Computed values

- La<sub>6</sub>Li<sub>6</sub>BiSb<sub>7</sub> in R3, No. 146: HSE06 calculated E<sub>gap</sub> 0.68 eV
- W2Al, (11-20) film, about 13 Å thick ({110} on the underlying cubic axes), with Ge for the outermost Al: PBEsol average DOS within approximately ±0.2 eV of the Fermi level 0.530 states/eV per atom
- Au2Ag7Ga2 in C2/m, (010) surface, 12.0 Å film: HSEsol average DOS within approximately ±0.2 eV of the Fermi level 0.292 states/eV per atom
- Y<sub>4</sub>ZnSe<sub>3</sub> in Pm-3m, No. 221, neutral Zn vacancy, 32-atom host supercell: r²SCAN average nearest-neighbor outward relaxation at the defect site 0.088 angstrom, maximum host-atom displacement 0.088 angstrom
- Ni<sub>6</sub>Cu<sub>4</sub>Sn<sub>3</sub>Bi in Cm, No. 8, Ga at the Sn position (8-fold site), site fraction 1/9: r2SCAN+SOC average DOS within approximately ±0.4 eV of the Fermi level 0.514 states/eV per atom
- IrPt(001) in I4<sub>1</sub>/amd, No. 141, t<sub>film</sub> = 15.5 Å: r2SCAN+SOC average DOS within approximately ±0.2 eV of the Fermi level 1.108 states/eV per atom
- Ta3Al in Pm-3n: SCAN+rVV10 average DOS within approximately ±0.4 eV of the Fermi level 1.138 states/eV per atom
- TiCoSi in P31m, No. 157, Rh at the Ti position, site fraction 1/9: SCAN+rVV10 average DOS within approximately ±0.4 eV of the Fermi level 0.627 states/eV per atom
- ordered In<sub>1.5</sub>Al<sub>1.5</sub>N<sub>2</sub>As in Cm, No. 8, neutral In vacancy (site 1 of 3), 36-atom host supercell: HSE06 average DOS within approximately ±0.4 eV of the Fermi level 0.113 states/eV per atom
- rhombohedral bismuth triiodide in R-3, No. 148: rVV10 formation energy -0.84 eV per atom; vs experimental value: formation enthalpy = -151 kJ/mol, or -0.391 eV/atom (298 K)
- TiNbSi<sub>4</sub> in C2/m, No. 12, neutral Ti vacancy, 36-atom host supercell: PBEsol average DOS within approximately ±0.4 eV of the Fermi level 0.333 states/eV per atom
- MgNi<sub>4</sub>As<sub>2</sub> in P4<sub>2</sub>/mnm, No. 136, neutral Mg-on-Ni antisite defect, supercell size: 28 atoms, reference: pure elements: r²SCAN defect formation energy 0.31 eV